Calculated properties

tetragonal Zr-Pt-Zn compound ZrPt₅Zn₄ (110) [P4/mmm], 6.1 Å film | DFT-HSE06 | WF: 4.46 eV
tetragonal Hf₄SiP (101) [P4/mcc], 10.1 Å film | DFT-HSE06 | WF: 3.30 eV
Ag (311), 4.9 Å film | PBEsol+D3(BJ) | WF: 4.36 eV [experimental value: Ag (Fm-3m): work function 4.64 eV]
trigonal Ir-Pt compound IrPt₂ (101̄0) [P3̄m1], 7.2 Å film | DFT-r2SCAN | WF: 5.59 eV
trigonal Mg-Sc-Pd compound Mg₂ScPd₂ (0001) [P3̄m1], 11.0 Å film | DFT-r2SCAN (remark: doubtful) | WF: 3.43 eV
hexagonal Ca-Ir-Sn compound CaIrSn (101̄0) [P6̄2m], 12.4 Å film | DFT-r2SCAN | WF: 2.97 eV
Fe2Co3, (0001) film, about 10 Å thick ({111} on the underlying cubic axes), with Ni for the outermost Fe | PBEsol+SOC | WF: 5.07 eV
rhombohedral nickel telluride (NiTe) [R3m], ultrathin sheet, 3 layers | rVV10 | WF: 4.73 eV